{"compound": "Cu2O", "space_group": "Pn-3m", "system": "+2.4% biaxial strain in the (111) plane", "method": "revPBE+D3", "energy relative to the unstrained cell [meV/atom]": -1.412, "mean in-plane stress, positive in tension [GPa]": -0.758}
{"compound": "L12 NiPt3", "space_group": "Pm-3m, #221", "system": "biaxially strained by -1.2% in the (110) plane", "method": "MEAM (force field)", "energy relative to the unstrained cell [meV/atom]": 4.347, "mean in-plane stress, positive in tension [GPa]": -4.128}
{"compound": "YHg", "space_group": "Pm-3m", "system": "-2% biaxial strain in the (001) plane", "method": "PET-OMat-S (machine-learned potential)", "energy relative to the unstrained cell [meV/atom]": 4.634, "mean in-plane stress, positive in tension [GPa]": -1.356}
{"compound": "graphite (C)", "space_group": "P63/mmc", "system": "+2% biaxial strain in the (0001) plane", "method": "GFN1-xTB (tight binding)", "energy relative to the unstrained cell [meV/atom]": 30.22, "mean in-plane stress, positive in tension [GPa]": 27.16}
{"compound": "MgCo6Ge3Si3", "space_group": "P-6m2, #187", "system": "biaxially strained by -1.2% in the (0001) plane", "method": "PET-OMat-S (machine-learned potential)", "energy relative to the unstrained cell [meV/atom]": 3.799, "mean in-plane stress, positive in tension [GPa]": -4.190}
{"compound": "LaYO3", "space_group": "P3m1, #156", "system": "biaxially strained by +3% in the (0001) plane, cell otherwise fixed", "method": "PBEsol", "energy relative to the unstrained cell [meV/atom]": 27.12, "mean in-plane stress, positive in tension [GPa]": 9.508}
{"compound": "Sb2B3N5", "space_group": "R3m, #160", "system": "+2% axial strain along [0001] at fixed cross-section", "method": "SevenNet-l3i5 (machine-learned potential)", "energy relative to the unstrained cell [meV/atom]": 5.999, "uniaxial stress, positive in tension [GPa]": 9.437}
{"compound": "clinoenstatite (MgSiO3)", "space_group": "P21/c, #14", "system": "biaxially strained by +1.6% in the (010) plane", "method": "PBEsol", "energy relative to the unstrained cell [meV/atom]": 3.756, "mean in-plane stress, positive in tension [GPa]": 3.496}
{"compound": "SnGeTe2", "space_group": "Cm", "system": "-1.5% biaxial strain in the (100) plane, other dimensions held", "method": "PET-OMAD-S (machine-learned potential)", "energy relative to the unstrained cell [meV/atom]": 3.917, "mean in-plane stress, positive in tension [GPa]": -1.421}
{"compound": "Sc4InN5", "space_group": "Immm", "system": "-0.8% biaxial strain in the (010) plane", "method": "PET-MAD-S 1.6 (machine-learned potential)", "energy relative to the unstrained cell [meV/atom]": 1.942, "mean in-plane stress, positive in tension [GPa]": -3.455}
{"compound": "PdCu5", "space_group": "C2/m, #12", "system": "biaxially strained by +1.6% in the (010) plane, cell otherwise fixed", "method": "PET-OMAD-S (machine-learned potential)", "energy relative to the unstrained cell [meV/atom]": 6.522, "mean in-plane stress, positive in tension [GPa]": 5.303}
{"compound": "WRuN", "space_group": "P4/nmm, #129", "system": "+2.4% uniaxial strain parallel to [100]", "method": "r2SCAN", "remark": "doubtful", "energy relative to the unstrained cell [meV/atom]": 9.837}
{"compound": "GaB4P5", "space_group": "Cm, #8", "system": "[001], [010] shear strain component = +2.4%", "method": "PBE", "energy relative to the unstrained cell [meV/atom]": 2.614, "shear stress [GPa]": 2.632}
{"compound": "GaAl5P6", "space_group": "Cm, #8", "system": "biaxially strained by +3% in the (100) plane", "method": "PET-MAD-S 1.6 (machine-learned potential)", "energy relative to the unstrained cell [meV/atom]": 13.64, "mean in-plane stress, positive in tension [GPa]": 3.442}
{"compound": "Ag2CuSn", "space_group": "Pmm2", "system": "+1.6% biaxial strain in the (001) plane, other dimensions held", "method": "PBEsol", "remark": "doubtful", "energy relative to the unstrained cell [meV/atom]": 5.621}
{"compound": "LiCa2Mg", "space_group": "Fm-3m, #225", "system": "biaxially strained by -1.5% in the (001) plane", "method": "PET-OMAD-S (machine-learned potential)", "energy relative to the unstrained cell [meV/atom]": 1.088, "mean in-plane stress, positive in tension [GPa]": -0.376}
{"compound": "HfTa5C6", "space_group": "P-3m1, #164", "system": "+2.4% uniaxial strain parallel to [0001]", "method": "PET-OMat-S (machine-learned potential)", "energy relative to the unstrained cell [meV/atom]": 7.923, "uniaxial stress, positive in tension [GPa]": 9.193}
{"compound": "WMo4As3P2", "space_group": "Cm, #8", "system": "biaxially strained by +1% in the (010) plane", "method": "SevenNet-0 (machine-learned potential)", "energy relative to the unstrained cell [meV/atom]": 1.588, "mean in-plane stress, positive in tension [GPa]": 1.639}
{"compound": "SiSe2", "space_group": "P3121", "system": "-0.5% biaxial strain in the (0001) plane", "method": "PBEsol", "energy relative to the unstrained cell [meV/atom]": 0.400, "mean in-plane stress, positive in tension [GPa]": -0.321}
{"compound": "ordered Sc0.5Ga0.5N", "space_group": "P4/mmm, #123", "system": "-2.4% axial strain along [100] at fixed cross-section", "method": "PBEsol", "energy relative to the unstrained cell [meV/atom]": 8.760, "uniaxial stress, positive in tension [GPa]": -11.22}
{"compound": "NiPtO4", "system": "sheet, +4% biaxial strain in its plane", "method": "PBE", "energy relative to the unstrained cell [meV/atom]": 40.28, "mean in-plane stress, positive in tension [N/m]": 5.777}
{"compound": "CdHgSTe", "space_group": "P3m1", "system": "+2% biaxial strain in the (0001) plane, other dimensions held", "method": "Stillinger-Weber (force field)", "energy relative to the unstrained cell [meV/atom]": 8.565, "mean in-plane stress, positive in tension [GPa]": 2.305}
{"compound": "CdZnSSe", "space_group": "P3m1, #156", "system": "[0001], [11-20] shear strain component = +1.12%", "method": "PBE+D3(BJ)", "energy relative to the unstrained cell [meV/atom]": 0.169, "shear stress [GPa]": 0.191}
{"compound": "Mg14SnSb", "space_group": "Amm2, #38", "system": "biaxially strained by -0.8% in the (001) plane", "method": "PET-OMat-S (machine-learned potential)", "energy relative to the unstrained cell [meV/atom]": 0.673, "mean in-plane stress, positive in tension [GPa]": -0.568}
{"compound": "MnP-type NiSi", "system": "[100], [001] shear strain component = +2.25%", "method": "MACE-MPA-0 (machine-learned potential)", "energy relative to the unstrained cell [meV/atom]": 2.488, "shear stress [GPa]": 2.924}
{"compound": "ordered Sn0.1Si0.4Ge0.5", "space_group": "Imm2, #44", "system": "biaxially strained by -2% in the (001) plane", "method": "PET-OMAD-S (machine-learned potential)", "energy relative to the unstrained cell [meV/atom]": 6.270, "mean in-plane stress, positive in tension [GPa]": -2.311}
{"compound": "In6AlP7", "space_group": "I-4m2, #119", "system": "biaxially strained by +4.5% in the (001) plane", "method": "GFN1-xTB (tight binding)", "energy relative to the unstrained cell [meV/atom]": 23.12, "mean in-plane stress, positive in tension [GPa]": 3.179}
{"compound": "Sn3Se4S2", "system": "sheet, +1% uniaxial strain in its plane, at right angles to a shortest lattice vector", "method": "PET-OMat-S (machine-learned potential)", "energy relative to the unstrained cell [meV/atom]": 0.751, "uniaxial stress, positive in tension [N/m]": 0.543}
{"compound": "IrPtSi2", "space_group": "Pmn21", "system": "-2.25% uniaxial strain along [010]", "method": "PET-OMat-S (machine-learned potential)", "energy relative to the unstrained cell [meV/atom]": 9.689, "uniaxial stress, positive in tension [GPa]": -9.270}
{"compound": "CuAu-ordered InGaSb2", "space_group": "P-4m2", "system": "+3.6% shear strain between [110] and [001]", "method": "CHGNet 0.3.0 (machine-learned potential)", "energy relative to the unstrained cell [meV/atom]": -0.311, "shear stress [GPa]": -0.060}
{"compound": "yavapaiite-type BaGeP2O8", "space_group": "C2/m", "system": "-3% uniaxial strain along [100]", "method": "PBEsol", "energy relative to the unstrained cell [meV/atom]": 3.939, "uniaxial stress, positive in tension [GPa]": -2.877}
{"compound": "CsCl-type RuSi", "space_group": "Pm-3m", "system": "+1.2% shear strain between [001] and [110]", "method": "PBEsol", "energy relative to the unstrained cell [meV/atom]": 0.312, "shear stress [GPa]": 0.764}